First-principles data

r2SCAN on r2SCAN+rVV10 geometries gives a C atom (in C2H3O2; bonded to 3 H and C) of reacted acetic acid (split into C2H3O2 (on Si) and H (on O)) on dried amorphous SiO2, with strained, exposed Si and 1.4 free OH per nm² (coverage 0.69 per nm²) (remark: one small patch, and a learned potential made the glass; the surface is metastable, as it has a lower form; other products may be lower) a ground-state q_Bader(C) of 0.02 e, a C Bader charge (core-hole state, incl. hole charge) of -1.10 e and a Bader electrons gained by the adsorbate upon core-hole creation (overestimates the charge transfer) of 0.07.